Calculated properties

Within r2SCAN, the (10-110) surface of Hf5CN4 [R-3m] (remark: on (1 0 −1 10), O next to Hf, H to C) is found to have an energy of H2O's fragments side by side in r2SCAN of -1.47 eV.